Sc2Ru3Al (100) surface (space group Cmmm), 6.5-Å-thick slab / r2SCAN / average nearest-neighbor distance 2.648 Å / height difference between the highest and lowest nuclei in the film 4.360 Å / shortest interatomic distance 2.614 Å
NbRh3 (space group Pm-3m), (111) surface, 6.7 Å film / r2SCAN / average nearest-neighbor distance 2.664 Å / height difference between the highest and lowest nuclei in the film 4.340 Å / shortest interatomic distance 2.660 Å
Ti6Bi2N, (0001) film, about 14 Å thick (on the ordered crystal's own axes), with Sc for the outermost Bi / PBEsol / average nearest-neighbor distance 2.244 Å / vertical height h between the lowest and highest atoms 12.29 Å / distance from a substituent to the closest unsubstituted atom of the slab 2.978 Å
VCoNi2Si5 (010) surface (space group Imm2), 7.6-Å-thick slab / r2SCAN / average nearest-neighbor distance 2.292 Å / height difference between the highest and lowest nuclei in the film 5.965 Å / shortest interatomic distance 2.211 Å
PdAu4In, slab model of the (100) surface, thickness t ≈ 9 Å (ordered-cell indices), Ag substitution at the outermost Au sites / PBEsol / average nearest-neighbor distance 2.793 Å / vertical height h between the lowest and highest atoms 7.018 Å / distance from a substituent to the closest unsubstituted atom of the slab 2.807 Å
pyroxene-type iron metagermanate (001) surface, 5.0-Å-thick slab / r2SCAN / average nearest-neighbor distance 1.772 Å / height difference between the highest and lowest nuclei in the film 4.256 Å / shortest interatomic distance 1.718 Å
Pd2ZnIn2, (100) film, about 10 Å thick (on the ordered crystal's own axes), with Tl for the outermost In / PBEsol / average nearest-neighbor distance 2.639 Å / vertical height h between the lowest and highest atoms 9.700 Å / distance from a substituent to the closest unsubstituted atom of the slab 3.017 Å
Pd2Au3Sn2 (010) surface (space group C2/m), 7.0-Å-thick slab / PBEsol / average nearest-neighbor distance 2.717 Å / height difference between the highest and lowest nuclei in the film 4.998 Å / shortest interatomic distance 2.633 Å
strontium carbonate (110) surface (space group Ama2), 10.7-Å-thick slab / r2SCAN / average nearest-neighbor distance 1.525 Å / height difference between the highest and lowest nuclei in the film 9.736 Å / shortest interatomic distance 1.262 Å
Ti2Cu3Al (100) surface (space group Cmmm), 8.3-Å-thick slab / PBEsol / average nearest-neighbor distance 2.540 Å / height difference between the highest and lowest nuclei in the film 6.555 Å / shortest interatomic distance 2.492 Å
Hf3PtAl3Ge2 (space group P-62m), (10-10) surface, 5.9 Å film / r2SCAN / average nearest-neighbor distance 2.631 Å / height difference between the highest and lowest nuclei in the film 4.405 Å / shortest interatomic distance 2.584 Å
La6CO5 (space group C2/m), (010) surface, 10.9 Å film / r2SCAN / average nearest-neighbor distance 2.458 Å / height difference between the highest and lowest nuclei in the film 9.164 Å / shortest interatomic distance 2.385 Å
Y3Se2S2 (001) surface (space group C2/m), 20.4-Å-thick slab / r2SCAN / average nearest-neighbor distance 2.762 Å / height difference between the highest and lowest nuclei in the film 18.96 Å / shortest interatomic distance 2.674 Å
Ca2AlBiO6 (010) surface (space group P21/c), 11.1-Å-thick slab / HSE06 / average nearest-neighbor distance 1.988 Å / height difference between the highest and lowest nuclei in the film 10.53 Å / shortest interatomic distance 1.753 Å
Zr3NbGa2C2 (11-20) surface (space group P3m1), 6.5-Å-thick slab / r2SCAN / average nearest-neighbor distance 2.250 Å / height difference between the highest and lowest nuclei in the film 4.974 Å / shortest interatomic distance 2.039 Å
MoNiAu2 (110) surface (space group P4mm), 7.8-Å-thick slab / r2SCAN / average nearest-neighbor distance 2.567 Å / height difference between the highest and lowest nuclei in the film 6.250 Å / shortest interatomic distance 2.413 Å